Calculated properties

r2SCAN+U gives Ga$_{2}$MnSrO$_{6}$ (space group P2$_{1}$/c) a max. atomic moment of 2.71 μB, a magnetization of 0.00 T and an energy gain of the FM state over the most stable alternative spin configuration of -2 meV per magnetic atom.

r2SCAN+rVV10 predicts that HfSiF8 (space group P-421m) has a total magnetic moment per atom of 0.0 μB per atom.

r²SCAN predicts that OsScO$_{4}$ (space group P-42$_{1}$m) has a maximum altermagnetic splitting ΔE$_{max}$ of 0.45 eV, an average altermagnetic (AM) splitting of opposite-spin bands of 0.109 eV and an energy of the lowest non-altermagnetic order relative to the lowest altermagnetic order of 1.7 meV per magnetic atom.

r2SCAN+rVV10 gives GeV$_{2}$S$_{5}$ (space group C2) a D$_{calc}$ of 3.37 g/cm³, a ΔE vs. competing phases of 39 meV/atom and a cohesive energy per atom of 4.56 eV atom⁻¹.

r²SCAN predicts that CrMn$_{3}$O$_{6}$ (space group Ia-3) has a bulk modulus B of 195 GPa.

r²SCAN gives CmFe$_{3}$Si$_{2}$ (space group P6/mmm) a volume per atom of 15 Å³/atom.

r2SCAN+rVV10 gives CrMg$_{5}$As$_{4}$ (space group P-3m1) (remark: the magnetic order is undecided) a max. atomic moment of 3.54 μB, a magnetization of 0.23 T, an abs((N_↑ − N_↓)/(N_↑ + N_↓)) at E$_{F}$ of 100 % and an energy gain of the FM state over the most stable alternative spin configuration of 0.0 meV per magnetic atom.

GGA-PBEsol gives corundum-type Cr$_{2}$O$_{3}$ a total magnetic moment per atom of 0.0 μB per atom.